DFT results

Task: estimate the HSE06 result for a Li-on-C substitution (Li_C) in 3C-carborundum (space group F-43m) (relaxed off-site Li, interstitial–vacancy-like configuration, defect charge +3) (remark: from a small supercell, whose images affect the defect strongly).
Answer: Li–C distance for the 3 nearest C atoms among the neighbors of Li and of its initial site 1.93 Å, Li–C stretching force constant for the 3 nearest C atoms among the neighbors of Li and of its initial site 4.8 eV/Å², Li–Si distance for the 3 nearest Si atoms among the neighbors of Li and of its initial site 2.30 Å, Li–Si stretching force constant for the 3 nearest Si atoms among the neighbors of Li and of its initial site 4.6 eV/Å², distance r(Li–Si) to the 4th–6th closest Si (counting the neighbours of Li and those of its starting position) 2.33 Å and stretching constant k(Li–Si) for the 4th–6th nearest Si among atoms neighboring Li or its starting site 3.7 eV/Å²